Task: estimate the r2SCAN result for La6Au5Ga in Immm, no. 71.
Answer: DOS at the Fermi level (SOC included) 0.69 per eV per atom